Calculated properties

Within G0W0 with spin-orbit coupling, Zn₂SiO₄-III is found to have a calculated band-gap energy of 5.8 eV. Experimentally, Zn2SiO4 (willemite, R-3) has a band gap of 5.4 eV.
Within r²SCAN, Na2SnGeS3 (Cm) is found to have a calculated smallest direct band-gap energy Eg,dir of 1.73 eV.
Cs₂GeO₃ (Cmcm) was studied in r2SCAN0, of the electrons alone, at long wavelengths, where its birefringence Δn equals 0.039 and its optical refractive index equals 1.649.
Mg₄P₆N₁₂Te (I4̄3m) was studied in r²SCAN, where its D_calc equals 3.23 g/cc, its signed distance to the hull of all other phases (positive above) equals -91 meV atom⁻¹ and its cohesive energy equals 4.74 eV per atom.
a (010)-oriented NaW(O₂)F₅ surface (Fmm2) was studied in r2SCAN+U+rVV10, where its ionization potential (IP) equals 7.8 eV.
Rb₁₂Ba₆O (R3̄) was studied in r²SCAN, where its V/N equals 81 Å3/atom.
Within r²SCAN, TaNi₂Pt (Pmn2₁) is found to have a D_calc of 15.46 g/cc, a signed distance to the hull of all other phases (positive above) of -17 meV atom⁻¹, a cohesive energy of 6.24 eV per atom and an electronic density of states at the Fermi level N(EF) of 0.44 per eV per atom.
Within r²SCAN, Hf₂TaBe₂Ge₂ (Immm) is found to have a bulk elastic modulus of 161 GPa.
NaPTeO₅ (P1̄) was studied in r2SCAN+rVV10, where its bulk elastic modulus equals 48 GPa.
Within r2SCAN+U, Bi₂FeTa₃O₁₂ (Pc) is found to have a heat of formation of -2.5 eV per atom.
Within Boltzmann equation in PET-MAD, on a structure that the potential relaxed and DFT didn't, BeCl2 (P42/nmc) (temperature: 300) is found to have a wave-like tunneling fraction of κL at 300 K from the Boltzmann transport equation with a machine learning potential of 3.00 %, a fraction of the scattering of heat-carrying phonons arising from four-phonon (4ph) processes at 300 K in a Boltzmann transport calculation with a machine learning interatomic potential (MLIP) of 7.0 %, a phonon mean free path at which the normalized cumulative κL reaches 0.5 (BTE with an MLFF, T = 300 K) of 25.8 nm, a κ_lat (a axis, 300 K, MLIP-BTE) of 28.42 W m-1 K-1, a lattice thermal conductivity along the b axis at 300 K from the Boltzmann transport equation with a machine-learning potential of 28.42 W m-1 K-1 and a lattice thermal conductivity along the c axis at 300 K (BTE, MLIP) of 0.51 W m-1 K-1.
Within r2SCAN+rVV10, K₃Tc₄O₁₂ (P4/mmm) is found to have a maximum on-site magnetic moment of 0.53 Bohr magnetons, a magnetization of 0.01 T, an unsigned degree of spin polarisation at EF of 1 % and an E(lowest non-FM order) − E(FM) of -12 meV per magnetic atom.
Cu₂In₂Mo₉Se₁₁ (C2/c) (temperature: 300) was studied in r²SCAN, where its four-phonon scattering fraction for heat-carrying modes at 300 K from the Boltzmann transport equation with r2SCAN equals 21.8 % and its phonon mean free path at 50% cumulative lattice thermal conductivity at 300 K (BTE, r2SCAN) equals 4.3 nm.
Within r2SCAN+rVV10, Bi6ZrTe5 (P-3m1) is found to have a D_calc of 7.98 g/cc, a signed distance to the hull of all other phases (positive above) of 39 meV atom⁻¹, a cohesive energy of 3.16 eV per atom and an electronic density of states at the Fermi level N(EF) of 0.23 per eV per atom.
Within HSE, Si₇P₈ (C2/m) is found to have a V/N of 31 Å3/atom.
Within GGA-PBEsol, Sc12C5S7 (P-31m) is found to have a line resistivity at 8 nm linewidth and 300 K (square cross-section) of 37.3 micro-ohm cm.
Within Boltzmann equation in r2SCAN+rVV10, trigonal GeSb₂Te₄ (temperature: 300) is found to have a r2SCAN Boltzmann-equation mean phonon linewidth relative to frequency at 300 K of 8.19 %.
Within r²SCAN, Th2Pa2O9 (P-3m1) is found to have a heat of formation of -4.0 eV per atom.
(NF₃)(CF₄) (Cm) was studied in G0W0@r2SCAN, before the exciton, where its calculated QP gap Eg (G₀W₀, no e–h interaction) equals 13.32 eV.
Within GGA-PBEsol, BaTe₂ (I4/mmm) is found to have a D_calc of 5.69 g/cc and a signed distance to the hull of all other phases (positive above) of 126 meV atom⁻¹.
TbTeF (P2₁3) was studied in DD-r2SCANH (remark: 4f levels left out), where its energy by which the lowest direct gap exceeds the band gap with the DD-r2SCANH functional equals 0.02 eV.
Ag₂AuSb (I4/mmm) was studied in G0W0@r2SCAN, where its G0W0 quasiparticle lifetime of electrons 2 eV above the Fermi level equals 12.9 fs, its electron λ_inel (2 eV, G₀W₀) equals 13.7 nm, its electron λ_inel (5 eV, G₀W₀) equals 3.1 nm, its G0W0 hole lifetime at 2 eV equals 12.1 fs and its inelastic mean free path (IMFP) of 2 eV holes from G₀W₀ equals 10.4 nm.
Cu₂CdSiTeSe₃ (Cm) was studied in AMSET without the carriers' screening of phonons (r2SCAN's bands fitted to HSE06's, with spin-orbit coupling), where its POP share of the total electron scattering rate at 600 K (pure crystal) equals 94 %, its AMSET peak σS² along the most favourable axis divided by σS² along the least favourable axis at equal n-type doping and 600 K equals 1.7, its n-type PF_max at 600 K (AMSET, best axis) equals 8.8 μW/(cm K²), its AMSET n-type conductivity at 600 K for n = 10¹⁹ cm⁻³ equals 259 S/cm and its AMSET-calculated mobility at 600 K for an electron concentration of 10¹⁹ cm⁻³ equals 162 cm²/(V s).
a (111)-oriented SmBi₃ surface (Pm3̄m) was studied in r2SCAN+rVV10, where its workfunction equals 4.2 eV.